Crystal  Space group  System  Method  Formation energy [eV per atom]
La2ZrTe4Se  Pnma  -  r²SCAN+rVV10  -1.69
Ba7O21Ta6  P6_3/mmc, no. 194  -  r²SCAN+rVV10  -3.31
Ca2CeLiS3Se  Cmcm, no. 63  -  DFT (r2SCAN)  -2.19
Pd2Cu  P-3m1  no spin  DFT (r2SCAN)  -0.06